Simulation summary

* SiMe3(NMe2) adsorbed on bare rutile GeO2(110), coverage 0.93 per nm², reacted: split into SiC3H9 (on O) and C2H6N (on Ge), 1 Si-N bond opened: rev-vdW-DF2//r²SCAN+rVV10 (remark: not checked against measurements; depends on the slab's thickness; other products may be lower) reactive adsorption energy from the gas (negative if exothermic) -1.98 eV
* non-crystalline Ga-Zn oxide of metal composition Ga:Zn = 5:1, O atom (bonded to 3 Ga; 2.39 Å from the defect) at interstitial H (charge +1; as a hydroxyl; nearest metals Ga at 2.4 Å, Ga at 2.5 Å, Ga at 2.9 Å, Ga at 3.0 Å and Ga at 3.0 Å): DFT (r2SCAN) (remark: not checked against measurements; a learned potential made the glass; without the cell's charged background, about 0.2 eV higher per unit of positive charge; with the core hole its sign may differ) initial-state O 1s binding-energy shift (relative to its element's mean in the defect-free film) -0.11 eV, initial-state O 1s binding-energy shift (relative to the same atom without the defect) 0.16 eV
* clean Co(0001), ordered monolayer of the alcohol C18H38O (R-OH → RO* + ½ H2, R = octadecyl), 3.81 molecules per nm², 1 per cell: r²SCAN+rVV10 on rev-vdW-DF2 geometries (remark: not checked against measurements; uncertain by about 0.2 μB) change in the ferromagnetic slab's spin moment on coating 0.4 μB per molecule
* Ge(110), with one H on each top Ge atom, etch step (*Ge)(*GeH)GeCl2 + Cl(g) → Ge-Cl-Ge, with the radical bridging the two atoms whose bond has parted (Cl• breaking the Ge-Ge chain bond; once the site has reacted with 1 HCl), 1.36 nm² cell: r²SCAN+rVV10 (remark: other bonds change too; without the halogen atom's spin-orbit coupling) zero-point correction to the reaction energy (from the separated reactants to the product) 0.01 eV
* monoclinic HfO2 (space group No. 14), pair made of a Sr-on-Hf substitution and a W-on-Hf substitution (Sr_Hf–W_Hf), charge +1, spin 1/2, about C1 symmetry, nucleus: Hf with 7 O at 2.04 to 2.27 Å, 3.89 Å from the atom with the most spin: hybrid DFT (HSE06) (remark: this charge is never the stable one; the isotropic part lacks core polarization) principal ¹⁷⁷Hf hyperfine value (smallest in size) 2.49 MHz, principal ¹⁷⁷Hf hyperfine value (middle in size) 2.56 MHz, principal ¹⁷⁷Hf hyperfine value (largest in size) 11.0 MHz
* alpha-Al2O3, pair made of a Ga-on-Al substitution and a Si-on-Al substitution (Ga_Al–Si_Al), charge 0, spin 1/2, about C3 symmetry, nucleus: Al with 6 O at 1.83 to 2.00 Å, 3.77 Å from the atom with the most spin, mean of 3 alike: DD-PBE0 on HSE06 geometries (remark: this charge is never the stable one) net spin on the atom (in its Voronoi cell) 0.002 electrons
* interstitial O near the interface of SiO2 on Si0.75Ge0.25(110) strained to Si, 3.3 Å into the amorphous SiO2 from interface 1, bonded to 2 Si at charge 0, bonded to 2 Si at charge -2: DFT (r2SCAN) (remark: one site in one model; its rebonding leaves an atom further out short of a bond; the same calculation in HSE06 missed its lab check) transition level above valence band of Si0.75Ge0.25 (0/-1) 0.13 eV
* diffusion of the interstitial C along the coincidence interface of NiAl(110) with Ru(0001), matched at 8:15 surface cells, rotated by 30°, Ru strained by -0.2% and -2.2%: DFT-PBEsol (remark: the same calculation in r2SCAN missed its lab check; an idealized interface) segregation energy from the same defect in bulk NiAl (negative if bound) -2.41 eV
* polar o-Hf0.5Zr0.5O2 with 6.25% of the cations replaced by Sn, (001) film at -2% biaxial strain, one quasi-random Hf15Zr15Sn2O64 cell, uniform polarization reversal with oxygen crossing the cation planes, through Pbcm: DFT (r2SCAN) (remark: the same calculation in r2SCAN+rVV10 missed its lab check; real films switch at far lower fields) intrinsic coercive field from the path's steepest slope (forward) 15.6 MV/cm, intrinsic coercive field from the path's steepest slope (backward) 15.7 MV/cm
* yttrium- and hydrogen-doped tetragonal ZrO2 (space group P42/nmc) with Y on 3.12% of the cation sites and H on 1.56% of the anion sites, stress-free, one quasi-random Zr31YO63H cell: DFT (r2SCAN) (remark: not checked against measurements) mean optical permittivity 5.06
* non-crystalline In-Ga oxide of metal composition In:Ga = 3:1, O atom (neighbours Ga at 1.85 Å (which has 4 O), In at 2.10 Å (5 O), In at 2.19 Å (5 O), In at 2.64 Å (6 O)), defect-free, quenched sample 6, 1 eV broadening, energy scale calibrated to ZnO's measured peak: LAK with a full core hole on r²SCAN geometries (remark: not checked against measurements; a learned potential made the glass) peak cross-section of the O K-edge absorption (1st of 3 peaks) 0.93 Mb, peak cross-section of the O K-edge absorption (2nd of 3 peaks) 0.83 Mb, peak cross-section of the O K-edge absorption (3rd of 3 peaks) 0.37 Mb
* Al(N(CH3)2)3 adsorbed on Al-terminated RuAl(100) precovered with 11.2 F per nm², 1.61 nm² cell: rev-vdW-DF2 (remark: this method missed its lab check on clean surfaces; the layer rearranges into a higher form than its reference, and a lower one may exist; the search may have missed a lower arrangement of the layer; it binds differently on the clean surface) change in adsorption energy from the clean surface (positive if weaker) -0.39 eV
* Rh(hfac)(CO)2 adsorbed on Rh(111) precovered with 5.7 NH per nm², 1.57 nm² cell, hfac: hexafluoroacetylacetonate: r²SCAN+rVV10//rev-vdW-DF2 (remark: the same calculation in rev-vdW-DF2 missed its lab check on clean surfaces; the slab's lower magnetic state isn't used) adsorption energy (negative if bound) -3.36 eV, change in adsorption energy from the clean surface (positive if weaker) 0.90 eV
* (111) MgO/CaO superlattice in the rock-salt structure, 2 and 2 cation planes in turn, stress-free, space group R-3m: HSE06 on r²SCAN+rVV10 geometries (remark: not checked against measurements) theoretical band gap 5.68 eV
* hexagonal BN, pair made of an O-on-N substitution and H in an interstitial position (O_N–H_i), at the measured lattice, charge +1, spin 1/2, about Cs symmetry, nucleus: B with 3 N at 1.44 to 1.46 Å, 2.98 Å from the atom with the most spin, mean of 2 alike: r²SCAN on HSE06 geometries quadrupole coupling eQVzz/h of ¹¹B 3.66 MHz, net spin on the atom (in its Voronoi cell) 0.003 electrons
* non-crystalline In–Ga–Zn oxide with [In]:[Ga]:[Zn] = 2:1:1, O atom (bonded to 3 In and 1 Ga; to 2 In and 1 Ga without the defect; 3.37 Å from the defect) at an O vacancy with one H 3.7 Å away (charge -1; as H on metal; the missing O was bonded to 1 In, 1 Ga and 1 Zn; the metals nearest to the vacant site are In at 2.2 Å, In at 2.6 Å, Ga at 3.3 Å, Zn at 3.6 Å and Ga at 3.8 Å): DFT (r2SCAN) (remark: such values missed their lab check; a learned potential made the glass; it may ionize in a larger cell; metals trap two of the electrons, and in HSE06 such forms are almost never as stable as charge +1; includes a lasting rearrangement of the glass) quadrupole coupling C_Q of ¹⁷O -3.34 MHz, field-gradient asymmetry η 0.75
* beta-Si3N4 (space group P63/m), Hf on Si's site next to O on N's site, charge 0, spin 1/2, on the N site with 3 Si at a mean 1.73 Å, about Cs symmetry, nucleus: Si with 1 O at 1.70 Å and 3 N at 1.70 to 1.71 Å, 3.29 Å from the atom with the most spin: hybrid DFT (HSE06) (remark: this charge is never the stable one; the isotropic part lacks core polarization) isotropic ²⁹Si hyperfine coupling a -10.5 MHz, axial ²⁹Si hyperfine coupling b (A∥ = a + 2b) -0.92 MHz
* ordered Hf0.5Zr0.5O2 (space group No. 7), pair made of a C-on-O substitution and a La-on-Zr substitution (C_O–La_Zr), polar orthorhombic phase, Hf and Zr in alternate (001) planes, charge +1, at a 4-fold site of O, C1 symmetry: HSE06 at r²SCAN's lattice (remark: the structure may be metastable in r2SCAN) mean distance from C to 2 O neighbours (for the defect's C) 1.484 Å
* non-crystalline In–Ga–Zn oxide with [In]:[Ga]:[Zn] = 5:1:6, Zn atom (bonded to 4 O at 1.98 to 2.00 Å), defect-free, quenched sample 7: HSE06 on r²SCAN geometries (remark: such values missed their lab check; a learned potential made the glass) quadrupole coupling C_Q of ⁶⁷Zn -13.5 MHz
* otherwise clean GaN(10-10), reaction GaCl2* + H* → GaCl* + HCl(g) (elimination from an adsorbed fragment; the group's Cl leaves with the other site's H) at two bonded surface atoms (Ga-H and N-GaCl2), 1.32 nm² cell: r²SCAN+rVV10 (remark: the surface rearranged as it relaxed) zero-point correction to the reaction energy (to the separated products) -0.06 eV
* an O vacancy near the interface of orthorhombic HfO2(100) on amorphous SiO2, 0.6 Å into the amorphous SiO2 from interface 1, total charge +1, reaction: H in the O vacancy → the vacancy + H on a nearby anion: HSE06 + transition-state theory with a kT/h prefactor (remark: one path at one site in one model; not checked against measurements) log10 of the zero-point-corrected forward rate per second (at 125 °C) -16.1, log10 of the zero-point-corrected forward rate per second (at 400 °C) -4.0, log10 of the zero-point-corrected reverse rate per second (at 125 °C) 7.9, log10 of the zero-point-corrected reverse rate per second (at 400 °C) 10.2
* MgO, Sn-on-Mg substitution (Sn_Mg), net spin 0 μB at charge +2 and 1 μB at charge +1: DD-r²SCAN (remark: one charge is never the lowest (negative U); such values missed their lab check) emission width at 0 K (electron capture at charge +2) 0.73 eV, emission width at 0 K (hole capture at charge +1) 0.88 eV
* gas-phase dissociative electron attachment e⁻ + Hf(OMe)4(OMe2) → Hf(OMe)3(OMe2)⁻ (as loosely held pieces) + OCH3: PBE0-D3(BJ)//ωB97X-D3(BJ) (remark: not checked against measurements) thermochemical threshold energy at 0 K 4.76 eV
* Zn2SnO4 (P4122) with 25% of the Sn sites occupied by Ta (3.1×10²¹ cm⁻³), periodic array of neutral dopants, at the undoped r2SCAN lattice, no spin-orbit coupling: HSE06 on r²SCAN geometries (remark: not checked against measurements) shift on doping of the lowest level into which the valence band edge splits -0.335 eV, spectral weight of the lowest level into which the valence band edge splits 21 %, shift on doping of the second-lowest level into which the valence band edge splits -0.118 eV, spectral weight of the second-lowest level into which the valence band edge splits 53 %, shift on doping of the third-lowest level into which the valence band edge splits 0.090 eV, spectral weight of the third-lowest level into which the valence band edge splits 20 %